Calculated properties

PBE gives a sheet of In2TeSe (remark: doubtful) a CBM depth below vacuum of 4.1 eV.